formula, system, functional, remark, favored charge state with the Fermi energy at the 4H-SiC VBM [e]
interstitial C at the interfaces of SiO₂ with both polar surfaces of 4H-SiC, "2.1 Å into the amorphous SiO2 from interface 1, the Si face, (0001), of 4H-SiC against SiO2, bonded to 1 O at charge +2, bonded to 1 H + 1 O + 1 Si at charge -1", HISS, one site in one model; shallow levels aren't counted; the defect moves or rebonds away from this site; its depth differs with its charge, 2